Calculated properties

At the r2SCAN level, rhombohedral MgSc2Au4In [R-3m] shows a volume of 18.8 Å³ per atom.
At the PET-OMat-S (machine-learned potential) level, cubic RhNiGe [F-43m] shows a volume of 14.7 Å³ per atom.
According to r2SCAN, V3Ru2Fe2 [R-3m] (remark: doubtful) has a volume of 13.0 Å³ per atom.
At the HSE06 level, orthorhombic GaAl7Sb7As [Pmm2] shows a volume of 28.5 Å³ per atom.
At the PBEsol level, tetragonal TiVC [I41md] shows a volume of 11.7 Å³ per atom.
At the r2SCAN level, orthorhombic Mn3Al2B2 [Cmmm] (remark: doubtful) shows a volume of 10.9 Å³ per atom.
According to r2SCAN, Pd2Cu4Ag [Cm] has a volume of 13.4 Å³ per atom.
According to r2SCAN, Ti6SnSb2 [P-62m] has a volume of 19.0 Å³ per atom.
According to PBEsol, hexagonal TiMoAlC [P63mc] has a volume of 13.2 Å³ per atom.
According to PBEsol, hexagonal Sc3Ru3BP2 [P-62m] has a volume of 13.8 Å³ per atom.
At the SevenNet-0 (machine-learned potential) level, Fe6BGe2 [P-62m] shows a volume of 11.2 Å³ per atom.
At the PET-OMat-S (machine-learned potential) level, orthorhombic Li5ReN4 [Pmmn] shows a volume of 11.0 Å³ per atom.
According to SevenNet-l3i5 (machine-learned potential), La2PdN2 [I4/mmm] has a volume of 18.3 Å³ per atom.
According to r²SCAN+D3(BJ), cubic HfV3N4 [Pm-3m] has a volume of 9.4 Å³ per atom.
According to PBEsol, ZrAgAl [P-6m2] has a volume of 18.2 Å³ per atom.
According to r2SCAN, rhombohedral Mg4PdPtCu6 [R-3m] has a volume of 14.7 Å³ per atom.
According to r2SCAN, hexagonal ordered W0.75Mo0.25C [P-6m2] has a volume of 10.4 Å³ per atom.
At the r2SCAN level, tetragonal Cs2La2Bi2S [I4/mmm] shows a volume of 44.2 Å³ per atom.
At the PBEsol level, tetragonal La3Zn2Al [P4/mmm] shows a volume of 25.5 Å³ per atom.
According to r2SCAN, monoclinic CaMgTaN3 [P21/m] has a volume of 11.9 Å³ per atom.
According to HSE06, trigonal LaHfSbO6 [P312] has a volume of 14.3 Å³ per atom.
At the r2SCAN level, Sr3PtIn3Sn2 [P-62m] shows a volume of 27.8 Å³ per atom.
At the SevenNet-l3i5 (machine-learned potential) level, orthorhombic Li2SOH2 [Pmn21] (remark: doubtful: it relaxed to a cell whose proportions differ from the given one's by over 8%) shows a volume of 11.6 Å³ per atom.
According to PET-MAD-S 1.6 (machine-learned potential), tetragonal Mg4AgGa5 [P4/mmm] has a volume of 18.1 Å³ per atom.